planar-constrained hexagonal h-ZnO doped with Al on 12.5% of cation sites and charge-balanced by 6.25% cation vacancies, stress-free, one quasi-random Zn39Al6O48 cell by GGA-PBEsol -> lattice constant a 3.385 Å, lattice constant c 4.420 Å
layered hexagonal phase of ZnO with a beryllium cation fraction of 8.33%, constrained to stay flat, clamped to the wurtzite phase's (0001) plane at +2% biaxial strain, one quasi-random Zn44Be4O48 cell by GGA-PBEsol (remark: not checked against measurements) -> lattice constant a 3.245 Å, lattice constant c 4.782 Å